[optB88-vdW//r²SCAN+rVV10] a-Si3N4 surface bearing 4.3 NH2 groups and 4.3 NH groups per nm², reaction iPrOH → OiPr* + H* (by O-H scission, opening one of the surface's Si-N bonds; iPrOH = isopropanol), 1.16 nm² cell (remark: r2SCAN+rVV10 missed its lab check on barriers; its edge-sharing tetrahedra may be unusually reactive; one patch of a glass that a learned potential made; the slab has a lower form): activation barrier (from the adsorbed state) = 1.28 eV, transition-state energy (relative to the separated reactants) = 0.33 eV